Calculated properties

Formula	Case	Functional	Remark	Longest Ni-N bond length in the adsorbate [Å]	Longest C-N bond length in the adsorbate [Å]	Internal C-C bond length of the adsorbate [Å]	Longest Ni-Cl bond length in the adsorbate [Å]
Ni(tmeda)Cl2 adsorbed on Ni/Si-terminated NiSi(111) precovered with 2.6 N(CH3)2 per nm²	1.54 nm² cell, tmeda: tetramethylethylenediamine	rev-vdW-DF2	an adsorbed state may be short-lived	2.00	1.49	1.51	2.17